When triclinic lanthanum gallium oxide (La$_{7}$GaO$_{12}$) (P1, triclinic) is calculated with hybrid DFT (HSE06), the theoretical E$_{gap}$ is 5.4 eV.
We ran DFT-PBEsol on W2CuPt (P4/mmm) and found that its G$_{H}$ is 100.1 GPa, its Young's modulus (Voigt–Reuss–Hill average) is 268.7 GPa, its C$_{11}$ is 345.6 GPa, its C$_{12}$ is 283.8 GPa, its C$_{13}$ is 222.8 GPa and its C$_{33}$ is 394.6 GPa.